Q: What does r2SCAN meta-GGA give for Cd4TeSe3 [P-43m]?
A: The mass density is 5.564 g/cm^3, the average nearest-neighbor distance is 2.688 Å, the unit-cell parameter a is 6.240 Å, the Te–neighbour distance averaged over the 4 closest atoms is 2.796 Å and the Se–neighbour distance averaged over the 4 closest atoms is 2.672 Å.

Q: What does DFT (PBE) give for the (11-20) surface of delafossite PdCoO2 [R-3m] (5.6 Å film)?
A: The E_surf is 1.55 J m-2.

Q: What does PBE+D3(BJ) give for a neutral O vacancy in ZnO (zinc monoxide) [P42/mnm] (biaxially strained by +3% in the (001) plane, supercell of 32 atoms, oxygen-rich) (remark: doubtful: it includes the strain energy of another functional's geometry)?
A: The formation energy E_f is 4.36 eV.

Q: What does HSEsol give for ordered Sn0.25Si0.75 [P3m1]?
A: The calculated E_g (direct) is 0.648 eV.